First-principles data

crystal; system; theory; remark; result
clean Ru(0001) surface; inhibitor layer of pyridine (bound by pyridine → pyridine*), 1.57 nm² of surface per supercell; RPBE//r2SCAN+rVV10; r2SCAN+rVV10 missed its lab check on layers' densities and losses; saturation density of molecules, until sites are exhausted or further molecules bind over 1.1 eV more weakly than the first 3.2 molecules per nm²
clean Mo(110) surface; inhibitor layer of butanethiol (bound by BuSH → C4H9S* + ½ H2), 1.54 nm² of surface per supercell; r2SCAN+rVV10; this method missed its lab check on layers' densities and losses; saturation density of molecules, until sites are exhausted or further molecules bind over 2.0 eV more weakly than the first 5.9 molecules per nm²
clean W(110) surface; inhibitor layer of chlorotrimethylsilane (bound by SiMe3Cl → SiC3H9* + Cl*), 1.48 nm² of surface per supercell; rev-vdW-DF2//r2SCAN+rVV10; "r2SCAN+rVV10 missed its lab check on layers' densities and losses; its electronic state is in doubt"; saturation density of molecules, until sites are exhausted or further molecules bind over 0.6 eV more weakly than the first 2.0 molecules per nm²
amorphous Si3N4 with 4.3 NH2 and 4.3 NH per nm²; inhibitor layer of hexanethiol (bound by HexSH → C6H13S* + H*, opening a bond of the surface), 1.16 nm² cell; ωB97M-V//r2SCAN+rVV10; "r2SCAN+rVV10 missed its lab check on layers' densities and losses; one patch of a glass that a learned potential made; sensitive to the site; the slab has a lower form; this layer may not form"; saturation density of molecules, until sites are exhausted or further molecules bind over 1.0 eV more weakly than the first 2.6 molecules per nm²
bare Cu(111); inhibitor layer of pivalic acid (bound by tBuCOOH → C5H9O2* + ½ H2), 1.48 nm² cell; optB88-vdW//r2SCAN+rVV10; r2SCAN+rVV10 missed its lab check on layers' densities and losses; saturation density of molecules, until sites are exhausted or further molecules bind over 0.6 eV more weakly than the first 3.4 molecules per nm²
clean Pt(111) surface; inhibitor layer of pyridine (bound by pyridine → C5H4N* + ½ H2), 1.67 nm² of surface per supercell; r2SCAN+rVV10; this method missed its lab check on layers' densities and losses; saturation density of molecules, until sites are exhausted or further molecules bind over 1.1 eV more weakly than the first 4.2 molecules per nm²
amorphous SiO2 with 4.1 OH per nm²; inhibitor layer of chlorotrimethylsilane (bound by SiMe3Cl + H* → SiC3H9* + HCl), 1.45 nm² cell; optB88-vdW//r2SCAN+rVV10; "r2SCAN+rVV10 missed its lab check on layers' densities and losses; one patch of a glass that a learned potential made; the slab has a lower form; this layer may not form"; saturation density of molecules, until sites are exhausted or further molecules bind over 0.5 eV more weakly than the first 2.8 molecules per nm²
a-HfO2 with a surface OH coverage of 6.7 per nm²; inhibitor layer of isopropanol (bound by iPrOH + OH* → C3H7O* + H2O), 1.19 nm² of surface per supercell; rev-vdW-DF2//r2SCAN+rVV10; "r2SCAN+rVV10 missed its lab check on layers' densities and losses; one patch of a glass that a learned potential made; the full layer is unfavourable at 200 °C and 100 Pa"; saturation density of molecules, until sites are exhausted or further molecules bind over 0.7 eV more weakly than the first 5.0 molecules per nm²